Simulation summary

When the (10-1) surface plane of Pb15CoS48 [Cm] is calculated with r2SCAN+rVV10, the γ_surf is 0.24 J m⁻².

When the (201) surface of KTl3Se2 [C2/m] is calculated with r2SCAN meta-GGA, the γ_surf is 0.11 J m⁻².

When the (111) surface plane of In2V2O7 [Fd-3m] is calculated with r2SCAN meta-GGA, the γ_surf is 0.80 J m⁻².

We ran r2SCAN meta-GGA on the (131) surface of V20GaSi4C7 [Cmm2] and found that its γ_surf is 2.95 J m⁻².

We ran r2SCAN meta-GGA on the (11-23) surface plane of Fe12GaSi3 [R-3m] and found that its γ_surf is 2.15 J m⁻².

When the (010) surface of Y2IrGa3 [Pmc21] is calculated with r2SCAN+rVV10, the γ_surf is 1.56 J m⁻².

When the (131) surface plane of WMo2NiB3 [Cmcm] (NM calculation) is calculated with r2SCAN meta-GGA, the γ_surf is 3.27 J m⁻².

We ran r2SCAN meta-GGA on the (011) surface plane of CaGd4O7 [P-1] and found that its γ_surf is 1.05 J m⁻².

We ran r2SCAN meta-GGA on the (201) surface plane of Nb3Ru4Zn [P4/mmm] and found that its γ_surf is 2.56 J m⁻².

When the (01-11) surface plane of α-ditantalum carbide is calculated with DFT (PBEsol), the γ_surf is 2.82 J m⁻².

When the (20-21) surface plane of Hf3Al [P6_3/mmc] is calculated with r2SCAN meta-GGA, the γ_surf is 1.96 J m⁻².

We ran r2SCAN meta-GGA on the (30-1) surface of Lu12Sb3PO28 [C2/m] and found that its γ_surf is 1.06 J m⁻².

We ran r2SCAN meta-GGA on the (111) surface plane of Zr2IrZn [Fm-3m] and found that its γ_surf is 1.38 J m⁻².

We ran r2SCAN meta-GGA on the (120) surface plane of AgPb16Zr12Ti3O48 [P1] and found that its γ_surf is 1.02 J m⁻².

When the (110) surface of HfZrN [Pmn21] is calculated with r2SCAN meta-GGA, the γ_surf is 2.42 J m⁻².

When the (10-17) surface plane of LuMg2SbO6 [R3] is calculated with r2SCAN meta-GGA (remark: may be polar), the γ_surf is 1.73 J m⁻².

We ran r2SCAN meta-GGA on the (331) surface of InGa7As8 [F-43m] (remark: may be polar) and found that its γ_surf is 0.87 J m⁻².

We ran r2SCAN meta-GGA on the (201) surface plane of NaCu3Sb2 [C2/m] and found that its γ_surf is 0.36 J m⁻².

We ran r2SCAN meta-GGA on the (11-1) surface of Y24Al7RhO48 [P1] and found that its γ_surf is 1.13 J m⁻².

When the (100) surface of BeCdSn2As4 [I-4] is calculated with r2SCAN+rVV10, the γ_surf is 0.95 J m⁻².

We ran r2SCAN meta-GGA on the (310) surface of MgZn4S5 [Cmc21] and found that its γ_surf is 0.53 J m⁻².

When the (102) surface of LiCaBi [Pnma] is calculated with r2SCAN+rVV10, the γ_surf is 0.78 J m⁻².

When the (10-10) surface plane of Sc3Mo2Si3 [P6_3/mcm] is calculated with r2SCAN meta-GGA, the γ_surf is 1.83 J m⁻².

We ran r2SCAN+rVV10 on the (0001) surface of NdZnI [P-3m1] and found that its γ_surf is 0.12 J m⁻².